{"compound": "3R-MoS2", "system": "Y on the Mo site (YMo)", "method": "HSE06", "remark": "the carriers may be the host's own; not checked against measurements", "(2−/1−) charge transition level above the VBM [eV]": 0.66, "(2−/1−) charge transition level below the CBM [eV]": 0.68}
{"compound": "bixbyite In2O3", "system": "vanadium on the In site, indium site having 6 oxygen neighbours, mean distance 2.19 Å, excess of spin-up over spin-down worth 0 μB at charge +2 and 1 μB at charge +1", "method": "HSE06", "(1+/2+) charge transition level above the VBM [eV]": 1.55, "(1+/2+) charge transition level below the CBM [eV]": 1.06}
{"compound": "α-Si3N4", "space_group": "P31c", "system": "Au on Si's site, on the 6c site with 4 N neighbours at a mean 1.74 Å", "method": "DD-RSH-CAM", "remark": "spin-orbit coupling matters here, and is left out; less sure for a partly filled d or f shell; the carriers may be the host's own; a charge may not be stable", "(0/3+) charge transition level above the VBM [eV]": 1.21, "(0/3+) charge transition level below the CBM [eV]": 6.04}
{"compound": "lithium ad-atom on a free-standing single sheet of hexagonal BN", "method": "r²SCAN+rVV10 with spin–orbit coupling", "remark": "such values missed their lab check", "(0/1+) charge transition level above the VBM [eV]": 2.64, "charge-state transition energy E(+1/0) on the absolute vacuum scale [eV]": -3.40}
{"compound": "monoclinic HfO2", "space_group": "P2_1/c", "system": "Re on the Hf site (ReHf)", "method": "HSE06", "remark": "spin-orbit coupling matters here, and is left out; less sure for a partly filled d or f shell; the host's gap may be too narrow", "(2+/3+) charge transition level above the VBM [eV]": 1.18, "(2+/3+) charge transition level below the CBM [eV]": 4.51, "(1+/2+) charge transition level above the VBM [eV]": 1.87, "(1+/2+) charge transition level below the CBM [eV]": 3.82, "(0/1+) charge transition level above the VBM [eV]": 2.96, "(0/1+) charge transition level below the CBM [eV]": 2.72}
{"compound": "C", "space_group": "Fd-3m", "system": "O at a substitutional site (OC), lowest formation energy configuration for each q", "method": "r2SCAN", "remark": "the spin is unsure", "(0/1+) charge transition level above the VBM [eV]": 1.47, "pressure derivative of the (+1/0) level position above the valence-band maximum [meV/GPa]": 9, "pressure coefficient of E_C − ε(+1/0) [meV/GPa]": -4}
{"compound": "B1 MgO", "system": "Au on the Mg site (AuMg)", "method": "r²SCAN with HSE06 band edges", "remark": "spin-orbit coupling matters here, and is left out; less sure for a partly filled d or f shell; an unsure finite-size correction; the host's gap may be too narrow; this method missed its lab check", "(2+/3+) charge transition level above the VBM [eV]": 0.83, "(2+/3+) charge transition level below the CBM [eV]": 5.71}
{"compound": "zinc-blende ZnTe", "system": "Hf on the Zn site (HfZn)", "method": "r²SCAN+rVV10 with HSE06 band edges", "remark": "spin-orbit coupling matters here, and is left out; less sure for a partly filled d or f shell; a charge may not be stable", "(1−/0) charge transition level above the VBM [eV]": 2.08, "(1−/0) charge transition level below the CBM [eV]": 0.24, "(2−/1−) charge transition level above the VBM [eV]": 2.17, "(2−/1−) charge transition level below the CBM [eV]": 0.16}
{"compound": "interstitial O in amorphous In-Zn oxide (In:Zn = 5:1)", "system": "at a site where it rests at charge 0 as a peroxide ion, with O bonded to In at 2.19 Å, In at 2.26 Å, In at 2.37 Å, and O bonded to In at 2.18 Å, Zn at 2.20 Å, In at 2.23 Å", "method": "HSE06 (relaxed in HSE06)", "remark": "a learned potential made the glass; not checked against measurements, and a related check on crystals missed; one site in one model", "(2−/0) charge transition level above the VBM [eV]": 1.40}
{"compound": "hexagonal La2O3", "space_group": "P-3m1", "system": "Sn on the La site (SnLa)", "method": "DD-RSH-CAM", "remark": "r2SCAN misplaces the host's 4f levels; the host's gap may be too wide; this method missed its lab check", "(1−/1+) charge transition level above the VBM [eV]": 3.73, "(1−/1+) charge transition level below the CBM [eV]": 2.55}
{"compound": "4H-SiC", "system": "Pt at an interstitial site (Pt(i)), N↑ − N↓ equivalent to 1 μB at q = -1 and 0 μB at q = -2", "method": "HSE06", "(2−/1−) charge transition level above the VBM [eV]": 3.00, "(2−/1−) charge transition level below the CBM [eV]": 0.14}
{"compound": "zinc-blende AlAs", "space_group": "F-43m", "system": "W on the Al site (WAl)", "method": "r²SCAN with HSE06 band edges", "remark": "spin-orbit coupling matters here, and is left out; less sure for a partly filled d or f shell", "(0/1+) charge transition level above the VBM [eV]": 1.48, "(0/1+) charge transition level below the CBM [eV]": 0.61}
{"compound": "K adatom on freestanding monolayer 1T-HfS2", "method": "r²SCAN+rVV10 with spin–orbit coupling", "remark": "a shallow level, mostly set by the cell's size; depends on the cell's size; such values missed their lab check", "(0/1+) charge transition level above the VBM [eV]": 1.35, "(0/1+) charge transition level below the CBM [eV]": 0.22, "charge-state transition energy E(+1/0) on the absolute vacuum scale [eV]": -5.29}
{"compound": "an extra Be atom in amorphous Si3N4", "system": "mean over cells' lowest sites", "method": "r²SCAN+rVV10 on r²SCAN geometries", "remark": "not checked against measurements; a learned potential made the glass; the guest binds to a flaw of the glass in some cells", "(0/2+) charge transition level above the VBM [eV]": 1.54}
{"compound": "hexagonal CdSe", "system": "Sn on the Cd site (SnCd)", "method": "DD-RSH-CAM", "remark": "spin-orbit coupling matters here, and is left out; a charge may not be stable", "(1+/2+) charge transition level above the VBM [eV]": 1.38, "(1+/2+) charge transition level below the CBM [eV]": 0.73, "(0/1+) charge transition level above the VBM [eV]": 1.59, "(0/1+) charge transition level below the CBM [eV]": 0.52}
{"compound": "free-standing 2H-WS2 monolayer with an N interstitial inside the layer", "method": "r²SCAN+rVV10", "remark": "the same atoms are lower as another defect; such values missed their lab check", "(0/1+) charge transition level above the VBM [eV]": -0.08, "(0/1+) charge transition level below the CBM [eV]": 2.06, "charge-state transition energy E(+1/0) on the absolute vacuum scale [eV]": -6.04, "(1−/0) charge transition level above the VBM [eV]": 1.61, "(1−/0) charge transition level below the CBM [eV]": 0.37, "charge-state transition energy E(0/-1) on the absolute vacuum scale [eV]": -4.35}